* Sc2TeS (P63/mmc), on the lattice of Y2TeS: LAK D(E) averaged from about 0.2 eV below to about 0.2 eV above E<sub>F</sub> 0.491 states/eV per atom
* LaSbO<sub>4</sub> (#88): WC (remark: doubtful: it includes the strain energy of another functional's geometry) formation energy from the elements -2.36 eV/atom
* ordered Na<sub>0.5</sub>Li<sub>0.5</sub>ZnI<sub>3</sub> (#8): PET-MAD-S 1.6 (machine-learned potential) softest optical mode frequency at q = 0 (negative if unstable) 26.48 1/cm
* Ni2In2SnSb (P-4m2): DFT-PBEsol elastic constant C<sub>33</sub> 151.8 GPa, elastic constant C<sub>44</sub> 33.32 GPa, orientationally averaged unscreened plasma frequency 4.839 eV, Drude plasma frequency for light polarized in the basal plane 5.163 eV, c-axis Drude plasma frequency 4.115 eV, ⟨ρλ⟩ (orientational average) 15.01 10⁻¹⁶ Ω m²